[ωB97X-D3(BJ)] gaseous CCl3Br⁻, doublet, anion of: bromotrichloromethane: zero-point energy correction = 0.203 eV, lowest vibrational frequency in the harmonic approximation = 77 cm⁻¹, harmonic wavenumber of the highest-frequency mode = 831 cm⁻¹
[ωB97X-D3(BJ)] gaseous tBuCHO⁺, doublet, cation of: 2,2-dimethylpropanal: zero-point energy correction = 3.757 eV
[ωB97X-D3(BJ)] gaseous TaCl4(NMe2)⁻, doublet, anion of: tetrachloro(dimethylamido)tantalum: zero-point energy correction = 2.364 eV
[ωB97X-D3(BJ)] gaseous In(CH2SiMe3)Cl2⁻, doublet, anion of: dichloro(trimethylsilylmethyl)indium: zero-point energy correction = 3.795 eV
[ωB97X-D3(BJ)] gaseous IrI2⁻, triplet, anion of: iridium diiodide: zero-point energy correction = 0.029 eV
[ωB97X-D3(BJ)] gaseous HfClBr2⁺, singlet, cation of: dibromochlorohafnium: zero-point energy correction = 0.081 eV
[ωB97X-D3(BJ)] gaseous HfF4(NH3)⁺, doublet, in loosely held pieces, cation of: amminetetrafluorohafnium: zero-point energy correction = 1.148 eV
[ωB97X-D3(BJ)] gaseous PF3⁻, doublet, anion of: phosphorus trifluoride (remark: the ion is at best metastable): zero-point energy correction = 0.154 eV
[ωB97X-D3(BJ)] gaseous GaCl2(OH2), name: aquadichlorogallium: zero-point energy correction = 0.745 eV, lowest vibrational frequency in the harmonic approximation = 109 cm⁻¹, harmonic wavenumber of the highest-frequency mode = 3857 cm⁻¹
[ωB97X-D3(BJ)] gaseous Ni(NH3), name: amminenickel (remark: a ground state's spin is unsure): zero-point energy correction = 1.020 eV, lowest vibrational frequency in the harmonic approximation = 289 cm⁻¹, harmonic wavenumber of the highest-frequency mode = 3595 cm⁻¹
[ωB97X-D3(BJ)] gaseous ZrF4(NHMe2)⁺, doublet, in loosely held pieces, cation of: (dimethylamine)tetrafluorozirconium: zero-point energy correction = 2.716 eV
[ωB97X-D3(BJ)] gaseous ZnCl(OMe), name: chloro(methoxo)zinc: zero-point energy correction = 1.165 eV, lowest vibrational frequency in the harmonic approximation = 85 cm⁻¹, harmonic wavenumber of the highest-frequency mode = 3094 cm⁻¹